formula & system & functional & remark & result \\
\hline
a-TiO$_2$ (4.1 OH/nm²) & tetraisopropoxohafnium adsorbed, 1.46 nm² cell & transition-state theory on HSE06-D3(BJ)//r2SCAN+rVV10 & not checked against measurements; one patch of a glass that a learned potential made & Arrhenius E$_a$ for molecular desorption at 250 °C 2.86 eV; 150 °C rate constant for desorption as the intact molecule, as log10(k/s⁻¹) -10.6; 250 °C rate constant for desorption as the intact molecule, as log10(k/s⁻¹) -4.1; 350 °C rate constant for desorption as the intact molecule, as log10(k/s⁻¹) 0.3; 450 °C rate constant for desorption as the intact molecule, as log10(k/s⁻¹) 3.5 \\
pristine Ru(0001) & (1-ethyl-1,4-cyclohexadiene)(ethylbenzene)ruthenium adsorbed on a full inhibitor layer of aniline (bound by aniline → C6H6N* + ½ H2; 1.9 per nm²), 1.57 nm² cell & transition-state theory on rev-vdW-DF2//r2SCAN+rVV10 & not checked against measurements; with estimated vibrations & Arrhenius E$_a$ for molecular desorption at 250 °C 0.83 eV; 150 °C rate constant for desorption as the intact molecule, as log10(k/s⁻¹) 9.2; 250 °C rate constant for desorption as the intact molecule, as log10(k/s⁻¹) 11.1; 350 °C rate constant for desorption as the intact molecule, as log10(k/s⁻¹) 12.4 \\
methylated amorphous SiO2 (a model of SiOCH), with 2.8 Si-CH3 and 1.4 OH per nm² & bis(cyclopentadienyl)dihydridomolybdenum adsorbed, 1.45 nm² cell & transition-state theory on ωB97M-V//r2SCAN+rVV10 & not checked against measurements; one patch of a glass that a learned potential made; the slab may have a lower form & Arrhenius E$_a$ for molecular desorption at 250 °C 0.83 eV; 150 °C rate constant for desorption as the intact molecule, as log10(k/s⁻¹) 7.3; 250 °C rate constant for desorption as the intact molecule, as log10(k/s⁻¹) 9.2; 350 °C rate constant for desorption as the intact molecule, as log10(k/s⁻¹) 10.5; 450 °C rate constant for desorption as the intact molecule, as log10(k/s⁻¹) 11.4 \\
pristine Cu(111) & tetrakis(dimethylamido)hafnium adsorbed on a full inhibitor layer of HCOOH (bound by HCOOH → CHO2* + ½ H2; 6.7 per nm²), less one molecule per cell,, 1.48 nm² cell & transition-state theory on optB88-vdW//r2SCAN+rVV10 & not checked against measurements; the inhibitors move aside, over an unknown barrier; with estimated vibrations & Arrhenius E$_a$ for molecular desorption at 250 °C 1.67 eV; 150 °C rate constant for desorption as the intact molecule, as log10(k/s⁻¹) 2.4; 250 °C rate constant for desorption as the intact molecule, as log10(k/s⁻¹) 6.2; 350 °C rate constant for desorption as the intact molecule, as log10(k/s⁻¹) 8.8 \\
clean TiN(100) surface & SiH3(NSi2H6) adsorbed, 1.16 nm² cell & transition-state theory on optB88-vdW//r2SCAN+rVV10 & not checked against measurements & Arrhenius E$_a$ for molecular desorption at 250 °C 1.53 eV; 150 °C rate constant for desorption as the intact molecule, as log10(k/s⁻¹) 2.4; 250 °C rate constant for desorption as the intact molecule, as log10(k/s⁻¹) 5.9; 350 °C rate constant for desorption as the intact molecule, as log10(k/s⁻¹) 8.3; 450 °C rate constant for desorption as the intact molecule, as log10(k/s⁻¹) 9.9 \\
bare W(110) & HfI4 adsorbed on a full inhibitor layer of trimethoxy(propyl)silane (bound by Si(nPr)(OMe)3 → SiC5H13O2* + CH2O* + ½ H2; 2.0 per nm²), 1.48 nm² cell & transition-state theory on rev-vdW-DF2//r2SCAN+rVV10 & not checked against measurements; with estimated vibrations & Arrhenius E$_a$ for molecular desorption at 250 °C 0.54 eV; 150 °C rate constant for desorption as the intact molecule, as log10(k/s⁻¹) 11.3; 250 °C rate constant for desorption as the intact molecule, as log10(k/s⁻¹) 12.5 \\
amorphous Si$_3$N$_4$ surface with 4.3 NH$_2$ nm⁻² and 4.3 NH nm⁻² & dimethylbis(methylcyclopentadienyl)hafnium adsorbed on a full inhibitor layer of acetylacetone (enol) (bound by Hacac + NH2* → C5H7O2* + NH3; 3.4 per nm²), less one molecule per cell,, 1.16 nm² cell & transition-state theory on HSE06-D3(BJ)//r2SCAN+rVV10 & not checked against measurements; one patch of a glass that a learned potential made; the slab has a lower form; with estimated vibrations & Arrhenius E$_a$ for molecular desorption at 250 °C 0.82 eV; 150 °C rate constant for desorption as the intact molecule, as log10(k/s⁻¹) 8.6; 250 °C rate constant for desorption as the intact molecule, as log10(k/s⁻¹) 10.5; 350 °C rate constant for desorption as the intact molecule, as log10(k/s⁻¹) 11.7 \\
a-Al$_2$O$_3$ (7.2 OH/nm²) & methylsilane adsorbed, 1.11 nm² cell & transition-state theory on r2SCAN+rVV10 & not checked against measurements; includes a surface proton's move; one patch of a glass that a learned potential made; the slab has a lower form & Arrhenius E$_a$ for molecular desorption at 250 °C 0.42 eV; log10 of the frequency factor for molecular desorption in s⁻¹ at 250 °C 15.7; 150 °C rate constant for desorption as the intact molecule, as log10(k/s⁻¹) 10.6; 250 °C rate constant for desorption as the intact molecule, as log10(k/s⁻¹) 11.6; 350 °C rate constant for desorption as the intact molecule, as log10(k/s⁻¹) 12.2; 450 °C rate constant for desorption as the intact molecule, as log10(k/s⁻¹) 12.7 \\
a-Ta$_2$O$_5$ (4.7 OH/nm²) & tetrakis(dimethylamido)molybdenum adsorbed, 1.27 nm² cell & transition-state theory on ωB97M-V//r2SCAN+rVV10 & not checked against measurements; one patch of a glass that a learned potential made; the slab has a lower form & Arrhenius E$_a$ for molecular desorption at 250 °C 1.51 eV; 150 °C rate constant for desorption as the intact molecule, as log10(k/s⁻¹) 6.6; 250 °C rate constant for desorption as the intact molecule, as log10(k/s⁻¹) 10.0; 350 °C rate constant for desorption as the intact molecule, as log10(k/s⁻¹) 12.3 \\
Cu2O(100) with 5.6 bridging OH per nm² (a model of copper's native oxide) & butanethiol adsorbed, 1.43 nm² cell & transition-state theory on HSE06-D3(BJ)//r2SCAN+rVV10 & not checked against measurements & Arrhenius E$_a$ for molecular desorption at 250 °C 0.76 eV; 150 °C rate constant for desorption as the intact molecule, as log10(k/s⁻¹) 8.2; 250 °C rate constant for desorption as the intact molecule, as log10(k/s⁻¹) 10.0; 350 °C rate constant for desorption as the intact molecule, as log10(k/s⁻¹) 11.2; 450 °C rate constant for desorption as the intact molecule, as log10(k/s⁻¹) 12.0 \\
bare WC(0001), ending in W & H2 adsorbed, 0.88 nm² cell & transition-state theory on r2SCAN+rVV10 & not checked against measurements & Arrhenius E$_a$ for molecular desorption at 250 °C 0.45 eV; log10 of the frequency factor for molecular desorption in s⁻¹ at 250 °C 14.5; 150 °C rate constant for desorption as the intact molecule, as log10(k/s⁻¹) 9.1; 250 °C rate constant for desorption as the intact molecule, as log10(k/s⁻¹) 10.2; 350 °C rate constant for desorption as the intact molecule, as log10(k/s⁻¹) 10.9; 450 °C rate constant for desorption as the intact molecule, as log10(k/s⁻¹) 11.4 \\
model native oxide of Mo: a-MoO$_3$, 4.1 OH nm⁻² & bis(acetylacetonato)dicarbonylruthenium adsorbed, 1.46 nm² cell & transition-state theory on HSE06-D3(BJ)//r2SCAN+rVV10 & not checked against measurements; one patch of a glass that a learned potential made & Arrhenius E$_a$ for molecular desorption at 250 °C 1.17 eV; 150 °C rate constant for desorption as the intact molecule, as log10(k/s⁻¹) 5.8; 250 °C rate constant for desorption as the intact molecule, as log10(k/s⁻¹) 8.5; 350 °C rate constant for desorption as the intact molecule, as log10(k/s⁻¹) 10.3; 450 °C rate constant for desorption as the intact molecule, as log10(k/s⁻¹) 11.6 \\
a-HfO$_2$ (6.7 OH/nm²) & ZrCl4 adsorbed, 1.19 nm² cell & transition-state theory on rev-vdW-DF2//r2SCAN+rVV10 & not checked against measurements; includes a surface proton's move; one patch of a glass that a learned potential made & Arrhenius E$_a$ for molecular desorption at 250 °C 2.13 eV; 150 °C rate constant for desorption as the intact molecule, as log10(k/s⁻¹) -6.5; 250 °C rate constant for desorption as the intact molecule, as log10(k/s⁻¹) -1.6; 350 °C rate constant for desorption as the intact molecule, as log10(k/s⁻¹) 1.7; 450 °C rate constant for desorption as the intact molecule, as log10(k/s⁻¹) 4.0 \\
native cobalt oxide, modelled as wurtzite CoO(0001) with 5.7 bridging OH/nm² & bis(ethylcyclopentadienyl)ruthenium adsorbed on a full inhibitor layer of acetylacetone (enol) (bound by Hacac + OH* → C5H7O2* + H2O; 2.8 per nm²), 1.40 nm² cell & transition-state theory on rev-vdW-DF2//r2SCAN+rVV10 & not checked against measurements; this method nearly closes the oxide's gap; with estimated vibrations & Arrhenius E$_a$ for molecular desorption at 250 °C 0.58 eV; 150 °C rate constant for desorption as the intact molecule, as log10(k/s⁻¹) 11.4; 250 °C rate constant for desorption as the intact molecule, as log10(k/s⁻¹) 12.7 \\
clean p(2×2)-reconstructed Si(100) surface with asymmetric dimers & PH3 adsorbed, 1.18 nm² cell & transition-state theory on r2SCAN+rVV10 & - & Arrhenius E$_a$ for molecular desorption at 250 °C 1.16 eV; log10 of the frequency factor for molecular desorption in s⁻¹ at 250 °C 15.6; 150 °C rate constant for desorption as the intact molecule, as log10(k/s⁻¹) 1.8; 250 °C rate constant for desorption as the intact molecule, as log10(k/s⁻¹) 4.4; 350 °C rate constant for desorption as the intact molecule, as log10(k/s⁻¹) 6.2; 450 °C rate constant for desorption as the intact molecule, as log10(k/s⁻¹) 7.5 \\